DFT results

compound, symmetry, case, functional, lowest optical phonon at the zone centre (negative if imaginary) [cm⁻¹]
ZrGaAl2, I4/mmm, under 5 GPa, rVV10, 80.76
TiSnPtSe6, P312, -, vdW-DF2, -76.06
ordered Al0.5Ga0.5P0.75As0.25, P3m1, -, DFT (PBEsol), 60.05
RuCu, P4/mmm, -, DFT-LDA, 165.9